First-principles data

compound & space group & system & functional & remark & result \\
\hline
Ba3Hf2MnO9 & P-3m1 & neutral Hf vacancy (V_{Hf}), 30-atom simulation cell & BEEF-vdW & doubtful & total spin moment per cell 1.974 Bohr magnetons; maximum local spin moment 2.430 Bohr magnetons \\
LiAgGa2S4 & I-4 & neutral Ag vacancy, 32-atom cell, from the pure elements & r²SCAN & - & energy of formation 1.62 eV \\
ordered Ta0.125Nb0.875As0.375P0.625 & C2 & neutral antisite Nb on the As sublattice (Nb_{As}) (next to 6 Nb), 32-atom host supercell, chemical potentials taken from the elemental phases & SevenNet-l3i5 (machine-learned potential) & - & energy of formation 3.59 eV \\
Rb2CaSn2Se4 & C2/m & (010) surface, 6.2 Å film & BLYP & doubtful: the cell's symmetry or starting geometry may have kept it from a lower structure & EA 2.34 eV \\
TiMoC & R3m & Ta-on-Mo substitution (Ta_{Mo}) (site 2 of 2), 1/8 substitution & LDA & doubtful: it includes the strain energy of another functional's geometry & substitution energy -0.26 eV \\
Hf2TaSn2Se10 & C2/m & neutral Se vacancy (V_{Se}) (next to 2 Hf and 1 Sn), 45-atom simulation cell & HSE06+D3(BJ) & doubtful: the cells may differ in a second way, such as a distortion that only some of them made, so their differences needn't come from the stated change & average DOS within approximately ±0.4 eV of the Fermi level 0.159 states/eV per atom \\
MnFeAs(10-10) & P-62m & thickness t = 16.1 Å & HSE & doubtful: it includes the strain energy of another functional's geometry & surface energy 0.74 J/m² \\
MgPt8 & I4/mmm & - & EAM (force field) & - & elastic stiffness c44 70.63 GPa; ν_H 0.396; longitudinal sound velocity v_l (polycrystalline) 4.038 km/s; aggregate shear-wave velocity V_S 1.673 km/s; elastic Debye temperature θ_D 227.0 K \\
TiAl3N4(1 0 0) & I4/mmm & thickness t = 6.2 Å & optB88-vdW & doubtful: it includes the strain energy of another functional's geometry & surface energy 1.55 J/m² \\
cubic Laves phase TiCo2 & - & - & r2SCAN-L & - & magnetization M 0.51 Bohr magnetons per atom \\
CaAuAl & P31m & neutral Au-on-Ca antisite, 27-atom cell, from the pure elements & GGA-PBEsol & - & energy of formation 1.30 eV \\
Fe2Co3Pd & P3m1 & Ni-on-Co substitution (Ni_{Co}) (site 3 of 3), 8.33% Ni doping & GGA-PBEsol & - & cell length a 2.541 Å; lattice constant c 12.33 Å; mean dopant–neighbour distance over the 12 closest atoms 2.543 Å; relative change in mean atomic volume -0.173 % \\